Simulation summary

Within PET-OMAD-S (machine-learned potential), Sc3PdPt2Sn3 (space group P-62m) (remark: doubtful: the cell and its end members may not have kept one structure) is found to have an alloy formation enthalpy from the P-62m parent compounds ScPtSn and ScPdSn of -14.65 meV atom⁻¹.